KNbO3 (P4mm), Hf atom occupying a Nb lattice site, 1 in 6 by TM (remark: doubtful: it includes the strain energy of another functional's geometry) → substitution energy -0.03 eV
Ag2In2S3Te (C2), As atom occupying a S lattice site (site 2 of 2), 1 in 12 by r2SCAN → substitution energy 1.56 eV
Sr2Pd4InAs3 (C222), Pt atom occupying a Pd lattice site (site 1 of 3), 1 in 12 by PBEsol → substitution energy 0.14 eV
CdHg3Se4 (I-42m), Bi atom occupying a Se lattice site, 1 in 16 by mBEEF (remark: doubtful: it includes the strain energy of another functional's geometry) → substitution energy 1.43 eV
Ta4NbC4 (I4/m), S atom occupying a C lattice site, 1 in 16 by SOGGA (remark: doubtful: it includes the strain energy of another functional's geometry) → substitution energy 1.45 eV
SiO2 (P212121), Mg atom occupying a Si lattice site (site 2 of 2), 1 in 16 by r2SCAN → substitution energy 7.24 eV
Ti6O7 (C2/m), N atom occupying an O lattice site (site 3 of 4), 1 in 14 by SCAN+rVV10 (remark: doubtful: it includes the strain energy of another functional's geometry) → substitution energy 2.84 eV
fergusonite YTaO4 (C2/c), Cr atom occupying an Y lattice site, 1 in 4 by r2SCAN (remark: doubtful: it includes the strain energy of another functional's geometry) → substitution energy 6.10 eV